Computed values

With PBEsol, we obtain for the (0001) surface of VIr3 (P63/mmc) (8.6 Å film) a near-Fermi-level density of states (DOS, window half-width ≈ 0.2 eV) of 0.837 states/eV per atom.

With PBEsol, we obtain for a WRh(100) slab (Pmma) (slab thickness = 11.0 Å) a near-Fermi-level density of states (DOS, window half-width ≈ 0.2 eV) of 0.792 states/eV per atom.

With r2SCAN, we obtain for a ScAg3Zn2(10-10) slab (P63/mmc) (slab thickness = 7.7 Å) a near-Fermi-level density of states (DOS, window half-width ≈ 0.2 eV) of 0.536 states/eV per atom.

With PBEsol, we obtain for the (110) surface of RhNi4 (I4/m) (7.9 Å film) a near-Fermi-level density of states (DOS, window half-width ≈ 0.2 eV) of 1.573 states/eV per atom, a near-E_F spin polarization of -52.48 % and a maximum local spin moment of 0.830 μ_B.

Calculations on the (100) facet of nickel disulfide (NiS2) (Pnnm) (slab thickness = 13.6 Å) with PBEsol yield a near-Fermi-level density of states (DOS, window half-width ≈ 0.2 eV) of 0.730 states/eV per atom.

Calculations on a PdCuZnAl(110) slab (F-43m) (slab thickness = 4.2 Å) with r2SCAN (remark: doubtful: the k-mesh, or the interpolation on it, may be too coarse) yield a near-Fermi-level density of states (DOS, window half-width ≈ 0.2 eV) of 0.521 states/eV per atom.

Calculations on a Ta3W2Mo3(010) slab (Immm) (slab thickness = 6.7 Å) with r2SCAN yield a near-Fermi-level density of states (DOS, window half-width ≈ 0.2 eV) of 0.863 states/eV per atom.

With LDA, we obtain for a MgYRh4Sb2(11-20) slab (R-3m) (slab thickness = 11.1 Å) a near-Fermi-level density of states (DOS, window half-width ≈ 0.2 eV) of 0.610 states/eV per atom.

With r2SCAN, we obtain for a C40 vanadium disilicide(11-20) slab (slab thickness = 5.3 Å) a near-Fermi-level density of states (DOS, window half-width ≈ 0.2 eV) of 0.659 states/eV per atom.

Calculations on a sheet of MoReS3Te (Pm) (2 layers) with r2SCAN (remark: doubtful: the cells may differ in a second way, such as a distortion that only some of them made, so their differences needn't come from the stated change) yield a near-Fermi-level density of states (DOS, window half-width ≈ 0.2 eV) of 0.550 states/eV per atom.

With HSEsol, we obtain for a SrRhGa3(100) slab (I4mm) (slab thickness = 13.0 Å) a near-Fermi-level density of states (DOS, window half-width ≈ 0.2 eV) of 0.437 states/eV per atom.

Calculations on HfPdNiAl (P-3m1) with r²SCAN+rVV10 yield a near-Fermi-level density of states (DOS, window half-width ≈ 0.2 eV) of 0.512 states/eV per atom.

Calculations on a CoCu5Sn6(11-20) slab (R-3) (slab thickness = 10.6 Å) with HSE06 (remark: doubtful) yield a near-Fermi-level density of states (DOS, window half-width ≈ 0.2 eV) of 0.453 states/eV per atom.

With HSE06, we obtain for the (110) surface of Ti4MoCo3 (P4/mmm) (10.7 Å film) a near-Fermi-level density of states (DOS, window half-width ≈ 0.2 eV) of 0.440 states/eV per atom.

With mBEEF, we obtain for the (101) surface of Sc2HfP2 (P4/mbm) (12.7 Å film) a near-Fermi-level density of states (DOS, window half-width ≈ 0.2 eV) of 0.772 states/eV per atom.

Calculations on the (110) surface of TaCo2Al (Fm-3m) (4.2 Å film) with PBEsol+SOC yield a near-Fermi-level density of states (DOS, window half-width ≈ 0.2 eV) of 1.131 states/eV per atom and a maximum local spin moment of 0.000 μ_B.